First-principles data

Q: What does PBEsol give for ordered RbTe0.5Se0.5S2 (No. 1) (-2.4% strain applied along the [001] axis)?
A: The electron effective mass is 0.90 mₑ.

Q: What does HSE06 give for ZrTi2Pt2NiGe3 (No. 1) (P1 configuration, 56% heteroatomic pairs)?
A: The mass per unit volume is 9.165 g/cc, the mean distance to the closest neighbouring atom is 2.489 Å, the a-axis lattice constant is 7.228 Å, the unit-cell parameter b is 7.238 Å and the c-axis length is 7.245 Å.

Q: What does PET-OMat-S (machine-learned potential) give for ZrVCu2Pb4 (P4mm)?
A: The atomic volume is 21.7 Å3/atom.

Task: estimate the HSE06 result for ScTa2Al4 (No. 139).
Answer: calculated E_g 0.00 eV

Q: What does PBEsol give for Nb2MoAl12 (No. 8) (+1% strain along [010], no Poisson relaxation)?
A: The near-Fermi-level density of states (DOS, window half-width ≈ 0.4 eV) is 0.459 states/eV per atom, the strain energy per atom is 0.975 meV per atom and the uniaxial stress (tension positive) is 2.077 GPa.

Q: What does rVV10 give for C8H18N2O4 (C2/m)?
A: The electron effective mass is 2.52 mₑ.

Task: estimate the HLE17 result for Mg2ZrGeO6 (No. 146).
Answer: calculated minimum direct band gap 4.576 eV

Task: estimate the HSE06 result for Si (Ia-3) (+1.2% uniaxial strain along [001]).
Answer: strain energy per atom 1.401 meV per atom and uniaxial stress (tension positive) 2.159 GPa

Task: estimate the PET-MAD-S 1.6 (machine-learned potential) result for Sn7S6Se (No. 148).
Answer: frequency of the lowest Γ-point optical mode (negative values denote imaginary frequencies) -52.54 cm-1

Q: What does HSE06+D3 give for AuCl3 (No. 14)?
A: The minimum first-shell distance around Cl is 2.241 Å and the longest Cl bond length in the first coordination shell is 2.346 Å.

Q: What does r2SCAN give for NbMo6 (No. 166)?
A: The a-axis lattice constant is 4.487 Å, the c-axis length is 19.23 Å, the mass per unit volume is 9.935 g/cc, the mean distance to the closest neighbouring atom is 2.722 Å, the minimum first-shell distance around Nb is 2.755 Å and the longest Nb bond length in the first coordination shell is 2.768 Å.

Q: What does r2SCAN+D3(BJ) give for MgPd2Ag (No. 225) (remark: doubtful)?
A: The mean magnitude of the group velocity on the Fermi surface is 10.20 10⁵ m/s.